Formula, Space group, Method, Result, experiment
tetragonal LaAgOS, P4/nmm, DFT-r2SCAN, density 6.50 g/cm³; energy above competing phases -16 meV/atom; cohesive energy 5.37 eV/atom, "density 6.3 g/cm³ (directly measured, not from X-ray cell, measured density)"
cubic Pb3CdS4, Pm-3m, r²SCAN+rVV10, density 7.23 g/cm³; energy above competing phases 68 meV/atom; cohesive energy 3.50 eV/atom; states at Fermi level 0.06 per eV per atom, -
MgZn(CN2)2, I-42d, r²SCAN+rVV10, density 2.66 g/cm³; energy above competing phases 68 meV/atom; cohesive energy 5.17 eV/atom, -
orthorhombic AsBrF2, Pca21, r²SCAN+D4, density 3.47 g/cm³; energy above competing phases 43 meV/atom, -
orthorhombic BaY2O4, Pnma, SCAN, density 5.80 g/cm³, -
V13O16, Fmm2, SCAN, density 5.29 g/cm³; states at Fermi level 0.37 per eV per atom, -
tetragonal Cs4AgBr2Cl, P4/mmm, DFT-r2SCAN, density 3.55 g/cm³; energy above competing phases 60 meV/atom, -
orthorhombic (OF2)(PF5), Amm2, r²SCAN+rVV10, density 2.27 g/cm³; energy above competing phases 56 meV/atom; cohesive energy 3.27 eV/atom, -
cubic Sc4Os3Pb, Im-3m, DFT-PBEsol, density 11.42 g/cm³; states at Fermi level 0.60 per eV per atom, -
orthorhombic LaMg2NbN4, Pnma, DFT-r2SCAN, density 4.67 g/cm³; energy above competing phases 18 meV/atom; cohesive energy 5.41 eV/atom, -
orthorhombic ScTe3, Cmcm, vdW-DF3-opt2, density 6.39 g/cm³; energy above competing phases 53 meV/atom; states at Fermi level 0.31 per eV per atom, -
monoclinic Ba4HgSi, P21/m, DFT-r2SCAN, density 5.28 g/cm³; energy above competing phases 37 meV/atom; cohesive energy 2.62 eV/atom; states at Fermi level 0.62 per eV per atom, -